Sc2TeS2 in Immm, Te on S's site, in the growth that favours it most by r2SCAN+rVV10 with HSE06 band edges => formation energy for E_F in the middle of the band gap 0.40 eV
(001) monoclinic ordered CuGaTe0.5S1.5 surface in C2, S-terminated, with Ga beneath, from the bulk band edges by r²SCAN => E_vac − E_CBM 4.5 eV
monoclinic Cs2Ac2ZrSe6 in C2/m, hydrogen interstitial by HSE => E(-/+) - E_VBM 1.76 eV, E_CBM - E(-/+) 0.92 eV
tetradymite-type Bi2Te2Se in R-3m, selenium-on-bismuth antisite defect by r2SCAN+rVV10 with HSE06 band edges => E(0/+) - E_VBM 0.29 eV, E_CBM - E(0/+) 0.42 eV, E(-/0) - E_VBM 0.48 eV, E_CBM - E(-/0) 0.22 eV
(01-12) rhombohedral Li3Ga2 surface in R-3m, Li-terminated, with Li and Ga beneath and, on the other side, Li-terminated, with Ga beneath by r²SCAN => mean specific surface energy 0.80 J m⁻², tensile surface stress averaged over both faces and all in-plane directions 0.5 N/m
ZnNi2Te3 in P21/m by r2SCAN+rVV10 => Zn–Ni nearest-neighbor distance 2.49 angstrom, Ni–Te nearest-neighbor distance 2.52 angstrom
β-AgVO3 in Cm, vanadium self-interstitial by r2SCAN with HSE06 band edges => ZPL for capture of a valence-band hole (initial charge state +1) 1.58 eV, reorganization energy for hole capture by the q = +1 defect 0.35 eV, mean phonon energy ħω for hole capture at q = +1 62 meV, classical activation barrier to radiationless hole capture at a centre of charge +1 1.10 eV, emission maximum assuming radiative hole capture by a center of charge +1 1.24 eV, emission FWHM at room temperature for hole capture in charge state +1 0.38 eV
CaTe3O8 in C2/c, N on O's site, site 8f at 0.1 0.09 0.41, in the growth that favours it most by r2SCAN with HSE06 band edges => formation energy for E_F in the middle of the band gap 3.68 eV